compound  symmetry  case  functional  remark  result  observed
silver copper antimonide (AgCuSb$_{2}$)  Amm2  -  DFT-PBEsol  -  bulk modulus 65 GPa  -
KNaSb$_{2}$O$_{4}$  C2  -  DFT-PBEsol  doubtful: the cell and its end members may not have kept one structure  enthalpy of mixing ΔH$_{mix}$ from the C2/c end members KSbO$_{2}$ and NaSbO$_{2}$ 14.79 meV per atom  -
KHBrI  Pm  -  DFT-PBEsol  -  m$_{e}$* 0.35 m₀  -
Pd$_{2}$CuSn$_{4}$ intermetallic  R-3m  biaxially strained by -1.6% in the (10-10) plane  DFT-r2SCAN  -  lattice parameter a 4.351 Å; lattice constant c 26.78 Å; density ρ 8.682 g cm⁻³; avg. NN distance r$_{NN}$ 2.654 Å; minimum first-shell coordination distance d$_{min}$ of Cu 2.559 Å; longest Cu–neighbour distance in the first coordination sphere 2.788 Å  -
V$_{2}$Ga intermetallic  I4/mmm  -  DFT-PBEsol  -  c$_{13}$ 114.8 GPa; c$_{33}$ 264.8 GPa; c$_{44}$ 118.9 GPa; Drude plasma energy ħω_p averaged over directions 3.902 eV; free-carrier plasma energy in the ab plane 4.556 eV; directionally averaged resistivity–mean free path product 10.11 10⁻¹⁶ Ω m²  -
gallium silicide (Ga$_{6}$Si$_{5}$)  R-3c  -  DFT (LDA)  doubtful: it includes the strain energy of another functional's geometry  ΔE$_{f}$ 0.14 eV atom⁻¹  -
MgH$_{2}$CdO$_{2}$Cl$_{2}$  P3m1  -  DFT-PBEsol  -  bulk modulus 42 GPa  -
ordered Al$_{0.25}$In$_{0.75}$S$_{2}$  Cm  -  r2SCAN+D3(BJ)  -  mean atomic volume 21.8 Å³ per atom  -
Y4AgAl3  Pmmm  on the lattice of Sc4AgAl3  TPSS  -  density of electronic states g(E) within roughly 0.2 eV on either side of the Fermi level 0.598 states/eV per atom  -
RuRh3  Pm-3m  -  DFT-r2SCAN  -  polycrystalline longitudinal sound velocity 6.586 km s⁻¹; polycrystalline shear wave velocity 3.816 km s⁻¹; Debye characteristic temperature from elastic data 526.8 K  Rh0.75Ru0.25 (alloy, Fm-3m): Debye temperature = 396.9 K (calorimetric, from 1.4 to 4.2 K data, low-temperature specific heat)
Hf$_{3}$AgGa$_{2}$ intermetallic  P4/mmm  -  optPBE-vdW  -  density of electronic states g(E) within roughly 0.2 eV on either side of the Fermi level 0.737 states/eV per atom; Hill-averaged shear modulus G$_{H}$ 47.26 GPa; polycrystalline Young's modulus (Hill) 124.2 GPa; c$_{11}$ 162.9 GPa; c$_{12}$ 85.23 GPa; c$_{13}$ 83.63 GPa  -
AlB$_{4}$N$_{5}$  I-4m2  -  DFT-r2SCAN  without LO-TO splitting  highest phonon wavenumber at q = 0 (without LO–TO splitting) 1212 1/cm  -
SrBaPCl  P3m1  -  DFT (LDA)  without LO-TO splitting  highest phonon wavenumber at q = 0 (without LO–TO splitting) 247 1/cm  -
Ca$_{2}$GeTe$_{2}$F$_{2}$  P-4m2  -  PET-MAD-S 1.6 (machine-learned potential)  -  ΔE$_{f}$ -2.24 eV atom⁻¹  -
Cs$_{4}$Ag$_{2}$CuAuTe$_{4}$  Imm2  -  DFT-HSE06  -  mean atomic volume 37.0 Å³ per atom  -
Zn2Y2Cu2As3P  Cm  +2% biaxial strain in the (001) plane, other dimensions held  DFT-HSE06  -  theoretical minimum direct band gap 0.652 eV; E$_{strain}$ 9.038 meV per atom; mean in-plane stress σ$_{∥}$ (positive = tensile) 3.603 GPa  -
potassium barium antimonide (KBaSb)  P4/nmm  -  rVV10  without LO-TO splitting  highest phonon wavenumber at q = 0 (without LO–TO splitting) 122 1/cm  -
ordered AlP$_{0.4}$As$_{0.6}$  I-4m2  external pressure of 1.5 GPa  DD-r2SCANH  -  theoretical band-gap energy 2.35 eV  -
Ga$_{3}$AlN$_{3}$Sb  Cm  biaxially strained by -2.4% in the (001) plane  BEEF-vdW  -  density of electronic states g(E) within roughly 0.2 eV on either side of the Fermi level 0.065 states/eV per atom; E$_{strain}$ 8.919 meV per atom; mean in-plane stress σ$_{∥}$ (positive = tensile) -3.959 GPa  -
Hf$_{2}$Se$_{2}$TeS  Pm  -  r2SCAN+D3(BJ)  -  frequency of the highest optical mode at Γ in the computed cell 290.8 1/cm; enthalpy of mixing ΔH$_{mix}$ from the P3m1 end members HfSeTe and HfSeS 8.186 meV per atom  -
VPt$_{3}$ intermetallic  Pm-3m  -3% [001] uniaxial strain  PBEsol+DMFT  -  long-time d-shell moment in the paramagnet (maximum over sites) 1.337 μ_B; max. d-shell μ$_{inst}$ 2.205 μ_B; quasiparticle mass renormalization 2.063  -
InAl3AsSb3  Cm  at 1 GPa  DFT-HSE06  without LO-TO splitting  highest phonon wavenumber at q = 0 (without LO–TO splitting) 357 1/cm  -
ScYPt$_{2}$ intermetallic  P4/mmm  -  OFR2  -  mean atomic volume 19.0 Å³ per atom  -
magnesium platinum silicide (MgPt$_{2}$Si$_{2}$)  C2/m  -  r2SCAN-L  -  density of electronic states g(E) within roughly 0.2 eV on either side of the Fermi level 0.272 states/eV per atom  -